First-principles data

| formula | case | theory | remark | result |
|---|---|---|---|---|
| HCOOH(ads) → COOH(ads) + H(ads) on Ru(0001) at a CO precoverage of 9.8 nm⁻² | 1.02 nm² of surface per periodic cell | rev-vdW-DF2 | this method missed its lab check on clean surfaces' barriers | activation barrier relative to the adsorbed reactant 1.04 eV; reverse activation barrier from the separately adsorbed products 1.07 eV; transition-state destabilisation relative to the clean surface, both energies referenced to the gas (positive = less stable) 0.46 eV |
| H-H bond scission in adsorbed H2 to give 2 H* on Mo(110) precovered by 3.6 Br nm⁻² | 1.12 nm² of surface per periodic cell | rev-vdW-DF2 | this method missed its lab check on clean surfaces' barriers | activation barrier relative to the adsorbed reactant 0.09 eV; reverse activation barrier from the separately adsorbed products 1.06 eV; transition-state energy referenced to the vapor-phase reactant -0.29 eV; transition-state destabilisation relative to the clean surface, both energies referenced to the gas (positive = less stable) 0.05 eV |